Computed values

In experiments on NaSbSe2 (β, NaCl type, high-temperature modification, Fm-3m), the density is 4.68 g/cm³ (directly measured, not X-ray density). r²SCAN gives NaSbSe2 [Pmmn] a ρ_calc of 4.911 g/cm³, a mean distance to the closest neighbouring atom of 2.839 Å, an a of 4.109 Å, a lattice constant b of 5.768 Å, a length of lattice vector c of 8.636 Å and an average distance from Na to its 6 nearest neighbors of 3.007 Å.
PBEsol gives HfScV2Al4Sb4 [C222] (1 + 1 superlattice) a ρ_calc of 6.885 g/cm³, a mean distance to the closest neighbouring atom of 2.758 Å, an a of 5.309 Å, a lattice constant b of 9.260 Å, a length of lattice vector c of 9.031 Å and an average distance from Sc to its 10 nearest neighbors of 2.917 Å.
PBE gives Hf2CN [P4/mmm] (1 + 1 superlattice) a ρ_calc of 13.14 g/cm³, a mean distance to the closest neighbouring atom of 2.295 Å, an a of 3.246 Å, a length of lattice vector c of 4.592 Å, an average distance from N to its 6 nearest neighbors of 2.296 Å and an average distance from C to its 6 nearest neighbors of 2.296 Å.
PBE gives MgCdZn2S3Te [Pmm2] (3 + 3 superlattice) a ρ_calc of 4.156 g/cm³, a mean distance to the closest neighbouring atom of 2.463 Å, an a of 4.094 Å, a lattice constant b of 4.140 Å, a length of lattice vector c of 34.74 Å and an average distance from Cd to its 4 nearest neighbors of 2.645 Å.
PBE gives Sc2Ta2AuAg [Cm] a ρ_calc of 10.86 g/cm³, a mean distance to the closest neighbouring atom of 2.951 Å, an a of 12.74 Å, a lattice constant b of 3.064 Å, a length of lattice vector c of 6.104 Å and a β (conventional cell) of 103.8 degrees.
PBE predicts that SrPd2AsP [I4mm] has a ρ_calc of 7.045 g/cm³, a mean distance to the closest neighbouring atom of 2.622 Å, an a of 4.346 Å, a length of lattice vector c of 10.14 Å and an average distance from P to its 5 nearest neighbors of 2.465 Å.
When SrTiO3 (Pm-3m) is measured, the density is 5.1 g/cm³ and a = 3.905 Å (perovskite, 298 K). PBEsol predicts that cubic SrTiO3 [Pm-3m] has a ρ_calc of 5.141 g/cm³, a mean distance to the closest neighbouring atom of 2.111 Å, an a of 3.899 Å and an average distance from Sr to its 12 nearest neighbors of 2.757 Å.
PBEsol gives Eu2STe [P4/mmm] a ρ_calc of 6.818 g/cm³, a mean distance to the closest neighbouring atom of 3.043 Å, an a of 4.303 Å, a length of lattice vector c of 6.098 Å and an average distance from S to its 6 nearest neighbors of 3.045 Å.